First-principles data

CH3C(C)C(C)CH2* + O* → CH2C(C)C(C)CH2* + OH* on Ru(0001) was studied in RPBE//rev-vdW-DF2, where its activation barrier from the separately adsorbed reactants equals 1.69 eV.

Within r²SCAN+rVV10//rev-vdW-DF2, CH3C(CH2)(CH3)NH2* + O* → CH3C(CH)(CH3)NH2* + OH* on Mo(110) (remark: the same calculation in rev-vdW-DF2 missed its lab check) is found to have an activation barrier from the separately adsorbed reactants of 1.39 eV.